Compound; Symmetry; System; Theory; Computed minimum direct band gap [eV]; measured
C6H12S2; P-1, No. 2; under an applied pressure of 1 GPa; optB88-vdW; 2.223; -
BiOF; R-3m, No. 166; -; mBJ; 4.448; BiOF (P4/nmm): band gap = 3.6 eV (direct)